[PBEsol on HSE06 geometries] monoclinic zirconium(IV) oxide [P21/c, No. 14], Mo-on-Zr substitution (MoZr), charge +1, spin 1/2, about C1 symmetry, nucleus: Zr with 7 O at 2.05 to 2.27 Å, 3.43 Å from the atom with the most spin (remark: hardly checked against measurements for such a metal; the isotropic part lacks core polarization): ⁹¹Zr anisotropic hyperfine coupling constant b (A∥ = a + 2b) = -1.53 MHz